First-principles data

Crystal; Symmetry; Case; Theory; Remark; Isotropic ²⁷Al hyperfine coupling a [MHz]; Axial ²⁷Al hyperfine coupling b (A∥ = a + 2b) [MHz]
wurtzite AlN; P63mc; Y on Al's site next to Zr on Al's site, charge -1, spin 1, about Cs symmetry, nucleus: Al with 4 N at 1.83 to 1.90 Å, 3.2 Å from the atom with the most spin, mean of 2 alike; HSE06; "sensitive to the k-mesh; the isotropic part lacks core polarization"; 13.3; 0.85
alpha-Al2O3; -; W in an interstitial position, charge +2, spin 1, about S6 symmetry, nucleus: Al with 6 O at 1.81 to 2.00 Å, 2.89 Å from the atom with the most spin, mean of 6 alike; PBEsol on HSE06 geometries; the isotropic part lacks core polarization; 7.33; 0.72